Calculated properties

AuF3 (space group R-3c); r²SCAN; vibrational free energy (50 K) 38 meV/atom; vibrational free energy (100 K) 35 meV/atom; vibrational free energy (200 K) 17 meV/atom; vibrational free energy (298 K) -11 meV/atom; vibrational free energy (600 K) -138 meV/atom; vibrational free energy (1000 K) -364 meV/atom
CuPtTeO6 (space group C2/c); r²SCAN; vibrational free energy (50 K) 73 meV/atom; vibrational free energy (100 K) 71 meV/atom; vibrational free energy (200 K) 63 meV/atom; vibrational free energy (298 K) 48 meV/atom; vibrational free energy (600 K) -32 meV/atom; vibrational free energy (1000 K) -193 meV/atom
HfCr2 (space group Fd-3m); r²SCAN; vibrational free energy (50 K) 33 meV/atom; vibrational free energy (100 K) 30 meV/atom; vibrational free energy (200 K) 14 meV/atom; vibrational free energy (298 K) -14 meV/atom; vibrational free energy (600 K) -140 meV/atom; vibrational free energy (1000 K) -367 meV/atom
ordered InAs0.875P0.125 (space group No. 216); r2SCAN+rVV10; vibrational free energy (50 K) 28 meV/atom; vibrational free energy (100 K) 22 meV/atom; vibrational free energy (200 K) -1 meV/atom; vibrational free energy (298 K) -35 meV/atom; vibrational free energy (600 K) -181 meV/atom; vibrational free energy (1000 K) -436 meV/atom
Ba2CaB2S6 (space group C2/m); r²SCAN; vibrational free energy (50 K) 49 meV/atom; vibrational free energy (100 K) 45 meV/atom; vibrational free energy (200 K) 27 meV/atom; vibrational free energy (298 K) 0.0 meV/atom; vibrational free energy (600 K) -121 meV/atom; vibrational free energy (1000 K) -340 meV/atom
Cu2 Hf1 Te3 (space group No. 12); r²SCAN; vibrational free energy (50 K) 21 meV/atom; vibrational free energy (100 K) 15 meV/atom; vibrational free energy (200 K) -11 meV/atom; vibrational free energy (298 K) -48 meV/atom; vibrational free energy (600 K) -208 meV/atom; vibrational free energy (1000 K) -479 meV/atom
As4S4 (space group C2/c); r2SCAN+rVV10; vibrational free energy (50 K) 37 meV/atom; vibrational free energy (100 K) 32 meV/atom; vibrational free energy (200 K) 12 meV/atom; vibrational free energy (298 K) -18 meV/atom; vibrational free energy (600 K) -151 meV/atom; vibrational free energy (1000 K) -385 meV/atom
rubidium tetrabromoaurate (RbAuBr4) (space group No. 14); r2SCAN+rVV10; vibrational free energy (50 K) 17 meV/atom; vibrational free energy (100 K) 7 meV/atom; vibrational free energy (200 K) -26 meV/atom; vibrational free energy (298 K) -72 meV/atom; vibrational free energy (600 K) -254 meV/atom; vibrational free energy (1000 K) -556 meV/atom